Calculated properties

With HSEsol, we obtain for a neutral Sc-site vacancy (V(Sc)) (site 2 of 4) in Sc3ZrO [Cm] (30-atom cell) a N(E) within ~0.4 eV of E_F of 0.702 states/eV per atom. With r2SCAN+D3(BJ)-ATM, we obtain for Sr2AuZn3 [Fmmm] a N(E) within ~0.4 eV of E_F of 0.588 states/eV per atom. Calculations on Au substituting for Rh (site 1 of 2) in NbRh [Pmma] (1 in 12) with DFT (PBEsol) yield a N(E) within ~0.4 eV of E_F of 0.845 states/eV per atom. With MS0, we obtain for a Ta-on-Nb substitution (Ta(Nb)) (site 1 of 2) in HfNbN2 [P-6m2] (1 in 12) a N(E) within ~0.4 eV of E_F of 0.286 states/eV per atom.